Computed values

Q: What does r²SCAN+U give for NiCaO2Cl (#63)?
A: The density is 3.45 g/cc.

Q: What does r2SCAN give for TiCs2O3 (#63)?
A: The density is 4.28 g/cc, the E_compound − E_competing phases is 13 meV/atom and the cohesive energy is 5.03 eV per atom.

Task: estimate the r²SCAN+rVV10 result for Au4Ag2S3 (#164).
Answer: density 8.24 g/cc, E_compound − E_competing phases 73 meV/atom and cohesive energy 3.45 eV per atom

Task: estimate the r2SCAN result for Rb2TaIBr6 (Fd-3m).
Answer: density 3.57 g/cc, E_compound − E_competing phases 60 meV/atom and cohesive energy 3.20 eV per atom

Task: estimate the r2SCAN result for FeCu4LiO8 (#12).
Answer: density 5.44 g/cc, E_compound − E_competing phases 70 meV/atom, cohesive energy 4.12 eV per atom and DOS at the Fermi level 0.37 per eV per atom

Q: What does r2SCAN give for BaNi4Ge4 (I4/m)?
A: The density is 7.37 g/cc, the E_compound − E_competing phases is 83 meV/atom, the cohesive energy is 4.34 eV per atom and the DOS at the Fermi level is 0.42 per eV per atom.

Q: What does r2SCAN give for CuRaO2 (#63)?
A: The density is 7.73 g/cc, the E_compound − E_competing phases is -35 meV/atom and the cohesive energy is 4.51 eV per atom.

Task: estimate the r2SCAN result for V2AlO4 (#227).
Answer: density 4.57 g/cc, E_compound − E_competing phases -53 meV/atom, cohesive energy 6.30 eV per atom and DOS at the Fermi level 0.16 per eV per atom

Task: estimate the r2SCAN result for GdTa2B6 (P63/mmc).
Answer: density 10.27 g/cc, E_compound − E_competing phases 95 meV/atom, cohesive energy 7.00 eV per atom and DOS at the Fermi level 0.17 per eV per atom

Task: estimate the r2SCAN result for KH2PO4 (#9).
Answer: density 2.33 g/cc, E_compound − E_competing phases -22 meV/atom and cohesive energy 4.50 eV per atom
Experimentally, KH2PO4 (tetragonal, I-42d) has a density of 2.338 g/cm³ (single crystal).

Q: What does r2SCAN give for NbRhO4 (#63)?
A: The density is 6.48 g/cc and the cohesive energy is 5.91 eV per atom.

Q: What does r²SCAN+rVV10 give for Ba2YInSe5 (Cmc21)?
A: The density is 5.42 g/cc, the E_compound − E_competing phases is -9 meV/atom and the cohesive energy is 4.71 eV per atom.